First-principles data

N12 gives SrCaCu2O4 in I4/mmm a bulk modulus B0 of 124 GPa. HSE gives silicon replacing germanium (SiGe) in GeBiTe3 in P-1 (on 1 of 6 sublattice sites) a computed electronic gap between occupied and empty levels of 0.000 eV. PET-OMAD-S (machine-learned potential) gives In3Bi3S8 in R-3m (remark: doubtful: it relaxed to a cell whose proportions differ from the given one's by over 8%) a bulk modulus B0 of 41 GPa. LDA predicts that a neutral I vacancy in HfTeHI in R3m (28-atom cell, from the pure elements) (remark: doubtful: it includes the strain energy of another functional's geometry) has a formation energy of 3.40 eV.